Simulation summary

Formula	Symmetry	System	Method	Result
VPdAu (110) surface	I4mm, #107	5.8 Å slab	GGA-PBEsol	surface energy σ 1.9 J/m2
AlPS4 (aluminium thiophosphate)	C2/m, #12	-	HLE16	calculated minimum vertical band gap 2.601 eV